At the r2SCAN level, trigonal Ba2SrCd2 in P-3m1 shows a DOS near E_F (about ±0.2 eV) of 1.126 states/eV per atom, a direction-averaged ω_p of 2.769 eV, an intraband plasma frequency ω_p (E ∥ ab) of 2.461 eV, a free-carrier plasma energy in the c direction of 3.301 eV, a bulk resistivity × MFP, directional mean of 22.79 10⁻¹⁶ Ω m² and a basal-plane resistivity scaling figure of merit (ρ_0λ) of 27.28 10⁻¹⁶ Ω m².
According to PBEsol, Co7In in Fm-3m (on the lattice of Rh7In) has a DOS near E_F (about ±0.2 eV) of 1.846 states/eV per atom, a near-E_F spin polarization of -82.61 % and a maximum local spin moment of 1.926 μB.
According to r2SCAN, rhombohedral Sn2GePb7 in R3m has a DOS near E_F (about ±0.2 eV) of 0.211 states/eV per atom.
At the vdW-DF-cx level, cubic V2MoRe in F-43m shows a DOS near E_F (about ±0.2 eV) of 0.493 states/eV per atom and a mean Fermi velocity ⟨v_F⟩ of 5.679 10⁵ m/s.
According to LDA, SrLi2PtPb in I4mm has a DOS near E_F (about ±0.2 eV) of 0.416 states/eV per atom.
At the PBEsol level, rhombohedral Zr2Ti2Ru in R-3m shows a DOS near E_F (about ±0.2 eV) of 0.815 states/eV per atom, a VRH shear modulus G of 61.13 GPa, a Young's modulus E in the Hill approximation of 159.2 GPa, a C11 of 213.4 GPa, a C12 of 101.1 GPa and a C13 of 88.67 GPa.
According to r2SCAN, hexagonal TiIrGe in P-6m2 (uniaxial [0001] strain of +1.5%, laterally clamped) has a DOS near E_F (about ±0.2 eV) of 0.707 states/eV per atom, a mean Fermi velocity ⟨v_F⟩ of 3.969 10⁵ m/s, a strain energy of 3.676 meV/atom and a uniaxial tensile stress (negative in compression) of 4.896 GPa.
According to r2SCAN+D3(BJ)-ATM, orthorhombic V3Nb3Pt2 in Pmm2 has a DOS near E_F (about ±0.2 eV) of 1.359 states/eV per atom.
According to BEEF-vdW, trigonal SnTiSSe3 in P3m1 has a DOS near E_F (about ±0.2 eV) of 0.132 states/eV per atom.
At the MS2 level, cubic Ba3Ca in Fm-3m (same cell size and shape as Ba3Sr) shows a DOS near E_F (about ±0.2 eV) of 1.677 states/eV per atom.
According to r2SCAN, orthorhombic Ba2Ag3Ga in Pmm2 has a DOS near E_F (about ±0.2 eV) of 0.613 states/eV per atom.
According to PBEsol, Zr3Ga5 in Pmmm has a DOS near E_F (about ±0.2 eV) of 0.491 states/eV per atom, a VRH shear modulus G of 64.85 GPa, a Young's modulus E in the Hill approximation of 162.8 GPa, a ν_VRH of 0.255, a longitudinal wave velocity of the polycrystalline aggregate of 5.181 km s⁻¹ and a v_t (polycrystal) of 2.970 km s⁻¹.
At the PBEsol level, orthorhombic Ta2MoSi6 in C222 shows a DOS near E_F (about ±0.2 eV) of 0.321 states/eV per atom, a VRH shear modulus G of 152.5 GPa, a Young's modulus E in the Hill approximation of 366.2 GPa, a ν_VRH of 0.200, a longitudinal wave velocity of the polycrystalline aggregate of 7.016 km s⁻¹ and a v_t (polycrystal) of 4.294 km s⁻¹.
At the rSCAN level, tetragonal AgInSb in P4/nmm shows a DOS near E_F (about ±0.2 eV) of 0.420 states/eV per atom.
At the PBEsol level, hexagonal W3N in P6322 shows a DOS near E_F (about ±0.2 eV) of 0.526 states/eV per atom.
At the HSE12+SOC level, Mg3Zr2Ru in P4/mmm shows a DOS near E_F (about ±0.2 eV) of 0.727 states/eV per atom.
At the LAK level, orthorhombic Zr4CN3 in Pmmm shows a DOS near E_F (about ±0.2 eV) of 0.308 states/eV per atom.
At the LDA level, tetragonal MoCu4 in I4/mmm shows a DOS near E_F (about ±0.2 eV) of 0.411 states/eV per atom.
According to HSE06, ScHf3N4 in Cmmm (on the lattice of ScTi3N4) has a DOS near E_F (about ±0.2 eV) of 0.171 states/eV per atom.
According to mBEEF, cubic SnGe in F-43m (-2.25% (110) biaxial strain) has a DOS near E_F (about ±0.2 eV) of 0.014 states/eV per atom, a strain energy of 13.26 meV/atom and a half-trace of the in-plane stress tensor (compression negative) of -3.116 GPa.
At the PBEsol level, Hf4ZnC2S in P-6m2 (on the lattice of Hf4ZnN2S) shows a DOS near E_F (about ±0.2 eV) of 0.513 states/eV per atom.
At the r2SCAN level, La3AlO in Pm-3m (+3.38% shear strain between [110] and [001]) shows a DOS near E_F (about ±0.2 eV) of 0.595 states/eV per atom, a strain energy of 3.023 meV/atom and a τ of 1.182 GPa.
At the r2SCAN level, rhombohedral Pd4Mo in R-3m shows a DOS near E_F (about ±0.2 eV) of 0.693 states/eV per atom, a direction-averaged ω_p of 3.962 eV, an intraband plasma frequency ω_p (E ∥ ab) of 4.138 eV, a free-carrier plasma energy in the c direction of 3.583 eV, a bulk resistivity × MFP, directional mean of 13.21 10⁻¹⁶ Ω m² and a basal-plane resistivity scaling figure of merit (ρ_0λ) of 12.09 10⁻¹⁶ Ω m².
According to PBEsol, trigonal Cu3Rh4Ge2 in P-3m1 has a DOS near E_F (about ±0.2 eV) of 0.702 states/eV per atom, a VRH shear modulus G of 72.99 GPa, a Young's modulus E in the Hill approximation of 196.8 GPa, a C11 of 347.2 GPa, a C12 of 177.4 GPa and a C13 of 147.0 GPa.
At the HSE06 level, hexagonal Mg3Rh2PdIn3 in P-62m shows a DOS near E_F (about ±0.2 eV) of 0.350 states/eV per atom.
At the LDA level, Ta2Ni in Fmmm shows a DOS near E_F (about ±0.2 eV) of 0.863 states/eV per atom and a mean Fermi velocity ⟨v_F⟩ of 4.101 10⁵ m/s.
At the HISS level, tetragonal Mg2Ti2Pd in I4/mmm shows a DOS near E_F (about ±0.2 eV) of 0.840 states/eV per atom.
At the r2SCAN level, monoclinic Au2CdSnSeTe3 in Cm shows a DOS near E_F (about ±0.2 eV) of 0.055 states/eV per atom.
According to LDA, hexagonal YScCTe in P63mc has a DOS near E_F (about ±0.2 eV) of 0.280 states/eV per atom.
According to r2SCAN+rVV10, tetragonal Sn3Si7 in I-4m2 (-1.5% (001) biaxial strain) has a DOS near E_F (about ±0.2 eV) of 0.122 states/eV per atom, a strain energy of 4.757 meV/atom and a half-trace of the in-plane stress tensor (compression negative) of -2.077 GPa.
According to BEEF-vdW, tetragonal W4Cu in I4/mmm has a DOS near E_F (about ±0.2 eV) of 0.871 states/eV per atom.
According to WC, tetragonal Ti2Nb2CN3 in P4mm has a DOS near E_F (about ±0.2 eV) of 0.418 states/eV per atom.